Computed values

compound; symmetry; case; method; result; experiment
indium(II) selenide; -; atomically thin sheet, two layers, parallel, Se over Se; PBEsol+D3(BJ); computed band gap 1.16 eV; -
C15 Co2Hf; -; -; PBE; "mean density of states in a window of roughly ±0.4 eV centred on EF 1.252 states/eV per atom; spin polarization P close to the Fermi level -40.78 %"; -
tungsten disulphide; P63/mmc, #194; -; HSE06; computed band gap 1.41 eV; band gap = 1.35 eV (indirect)
AlB2-type titanium diboride; -; -; PW91; mean density of states in a window of roughly ±0.4 eV centred on EF 0.133 states/eV per atom; -